DFT results

Zr2Pd2CuAuIn2 (space group P-4m2), 197Au Mössbauer effect
functional: r2SCAN
QS(Au): 0.02 mm/s

Ta4Au2CN (space group P-3m1), 197Au Mössbauer spectrum
functional: r2SCAN
QS(Au): -4.36 mm/s
V_zz(Au): -41.1 ×10²¹ V/m²
Au-site field-gradient asymmetry parameter: 0.00

La2ZrIrP2O2 (space group P-4m2), 193Ir Mössbauer effect
functional: r2SCAN
QS(Ir): 2.41 mm/s
V_zz(Ir): 15.6 ×10²¹ V/m²
Ir-site field-gradient asymmetry parameter: 0.00

Y4IrAl3 (space group Pmm2), 193Ir Mössbauer effect
functional: r2SCAN
QS(Ir): 3.82 mm/s
V_zz(Ir): 22.6 ×10²¹ V/m²
Ir-site field-gradient asymmetry parameter: 0.78

Na2AuAs (space group Cmcm), 197Au Mössbauer effect
functional: r2SCAN
QS(Au): -5.04 mm/s
V_zz(Au): -45.5 ×10²¹ V/m²
Au-site field-gradient asymmetry parameter: 0.51

Pd6Au2Ga (space group P42/mnm), 197Au Mössbauer effect
functional: r2SCAN
QS(Au): -0.52 mm/s
V_zz(Au): -4.81 ×10²¹ V/m²
Au-site field-gradient asymmetry parameter: 0.27

La3IrGa3 (space group C2/m), 193Ir Mössbauer spectrum
functional: r2SCAN
QS(Ir): 3.53 mm/s
V_zz(Ir): 22.3 ×10²¹ V/m²
Ir-site field-gradient asymmetry parameter: 0.41

Rh3IrZn2 (space group P4/mmm), 193Ir Mössbauer effect
functional: r2SCAN
QS(Ir): -1.33 mm/s
V_zz(Ir): -8.63 ×10²¹ V/m²
Ir-site field-gradient asymmetry parameter: 0.00

Ca3AuZn2 (space group P4/mmm), 197Au Mössbauer effect
functional: r2SCAN
QS(Au): -0.62 mm/s
V_zz(Au): -5.80 ×10²¹ V/m²
Au-site field-gradient asymmetry parameter: 0.00

ScAuSb2 (space group Cm), 197Au Mössbauer effect
functional: r2SCAN
QS(Au): -1.27 mm/s
V_zz(Au): -11.8 ×10²¹ V/m²
Au-site field-gradient asymmetry parameter: 0.30

CaLa2Au6 (space group P6/mmm), 197Au Mössbauer effect
functional: r2SCAN
QS(Au): 3.49 mm/s
V_zz(Au): 32.7 ×10²¹ V/m²
Au-site field-gradient asymmetry parameter: 0.21

ScPd6Au (space group P4/mmm), 197Au Mössbauer spectrum
functional: r2SCAN
QS(Au): -0.02 mm/s
V_zz(Au): -0.21 ×10²¹ V/m²
Au-site field-gradient asymmetry parameter: 0.00

Nb2IrGa (space group Pmmm), 193Ir Mössbauer effect
functional: r2SCAN
QS(Ir): -2.27 mm/s
V_zz(Ir): -14.5 ×10²¹ V/m²
Ir-site field-gradient asymmetry parameter: 0.30

ZrPd6Au2 (space group P42/mnm), 197Au Mössbauer effect
functional: r2SCAN
QS(Au): -1.17 mm/s
V_zz(Au): -11.0 ×10²¹ V/m²
Au-site field-gradient asymmetry parameter: 0.01

La2IrAu3Ge4 (space group P4mm), 193Ir Mössbauer effect
functional: r2SCAN
QS(Ir): 0.19 mm/s
V_zz(Ir): 1.23 ×10²¹ V/m²
Ir-site field-gradient asymmetry parameter: 0.00

Ca2La3Ir2 (space group C2/m), 193Ir Mössbauer spectrum
functional: r2SCAN
QS(Ir): -1.71 mm/s
V_zz(Ir): -11.1 ×10²¹ V/m²
Ir-site field-gradient asymmetry parameter: 0.03